1. fluorinated monoclinic ZrO₂(001) surface with 7.5 bridging fluorine atoms per square nanometre, recoil ejection of ZrF from the surface, ZrF with its bridging ligands kicked collectively along the outward normal, 4 Zr–O + 1 Zr–F + 1 F–Zr bonds to the surface, Zr depth 1.14 Å below the top atom, cell area 1.07 nm², 0 K: r2SCAN molecular dynamics (remark: not checked against measurements; may be off, as the trajectory didn't conserve energy well) estimated final outward KE of escaped ZrF₂O following a recoil of 12.28 eV 0.27 eV